tetragonal CrMoH2Cl4 (P4/m)
functional: PBE with spin-orbit coupling in second variation
magnetocrystalline anisotropy constant K (PBE): 0.63 MJ/m³
MAE per magnetic atom (PBE): 0.301 meV
orbital part of the moment on the most strongly magnetic atom with the Perdew-Burke-Ernzerhof functional: -0.028 μ_B

orthorhombic intermetallic Mn3Ni4Cu2Al3 (Immm)
functional: PBE with spin-orbit coupling in second variation
magnetocrystalline anisotropy constant K (PBE): 0.01 MJ/m³
MAE per magnetic atom (PBE): 0.001 meV
orbital part of the moment on the most strongly magnetic atom with the Perdew-Burke-Ernzerhof functional: 0.012 μ_B

tetragonal K2ReBr2Cl4 (I4/m)
functional: PBE with spin-orbit coupling in second variation
magnetocrystalline anisotropy constant K (PBE): -2.74 MJ/m³
MAE per magnetic atom (PBE): -4.188 meV
orbital part of the moment on the most strongly magnetic atom with the Perdew-Burke-Ernzerhof functional: -0.139 μ_B

rhombohedral MnPTe3 (R-3)
functional: PBE with spin-orbit coupling in second variation
magnetocrystalline anisotropy constant K (PBE): -2.94 MJ/m³
MAE per magnetic atom (PBE): -2.656 meV
orbital part of the moment on the most strongly magnetic atom with the Perdew-Burke-Ernzerhof functional: 0.046 μ_B

tetragonal intermetallic Fe2NiPt (P4/mmm)
functional: PBE with spin-orbit coupling in second variation
magnetocrystalline anisotropy constant K (PBE): 7.92 MJ/m³
MAE per magnetic atom (PBE): 0.838 meV
orbital part of the moment on the most strongly magnetic atom with the Perdew-Burke-Ernzerhof functional: 0.066 μ_B

rhombohedral intermetallic Ca2Ni17 (R-3m)
functional: PBE with spin-orbit coupling in second variation
magnetocrystalline anisotropy constant K (PBE): 0.38 MJ/m³
MAE per magnetic atom (PBE): 0.033 meV
orbital part of the moment on the most strongly magnetic atom with the Perdew-Burke-Ernzerhof functional: 0.046 μ_B

tetragonal manganese palladium phosphide (MnPdP) (P4/nmm)
functional: PBE with spin-orbit coupling in second variation
magnetocrystalline anisotropy constant K (PBE): 1.63 MJ/m³
MAE per magnetic atom (PBE): 0.402 meV
orbital part of the moment on the most strongly magnetic atom with the Perdew-Burke-Ernzerhof functional: 0.022 μ_B

rhombohedral intermetallic Mn4Ni4PtGa (R-3m)
functional: PBE with spin-orbit coupling in second variation
magnetocrystalline anisotropy constant K (PBE): -1.83 MJ/m³
MAE per magnetic atom (PBE): -0.163 meV
orbital part of the moment on the most strongly magnetic atom with the Perdew-Burke-Ernzerhof functional: 0.018 μ_B